[hybrid DFT (HSE06)] Y-Pd-Zn compound Y3Pd2Zn [#123], Li_Pd, 1 of 8 replaced: density of states within about 0.4 eV of the Fermi level = 0.547 states/eV per atom
[DFT (PBEsol)] K2NaInP2 [C2/c], neutral K vacancy, 24-atom cell, from the pure elements: formation energy = 1.85 eV
[rMGGAC] Mg2HfO4 (magnesium hafnium oxide) [#12], (110) surface, 12.6 Å thick: ionization energy = 5.87 eV
[hybrid DFT (HSE06)] AgInSTe [#24]: calculated widest gap near the Fermi level = 1.158 eV, calculated gap between filled and empty levels = 1.158 eV
[DFT-LDA] Pu-Ta-Rh compound Pu2TaRh9 [#164]: formation energy = -0.36 eV/atom
[DFT (PBEsol)] In4Al4S7I [#1], short dopant–dopant distance: density of states within about 0.4 eV of the Fermi level = 0.062 states/eV per atom
[HSE06+D3(BJ)] sudovikovite (platinum diselenide), Mg_Pt, 16.7% Mg-doped: density of states within about 0.4 eV of the Fermi level = 0.203 states/eV per atom
[hybrid DFT (HSE06)] SrPb2SnTe4 (strontium lead tin telluride) [#123], Sn_Te^0 (next to 2 Pb and 4 Sn), 32-atom host supercell, chemical potentials taken from the elemental phases (remark: doubtful: it includes the strain energy of another functional's geometry): formation energy = 2.13 eV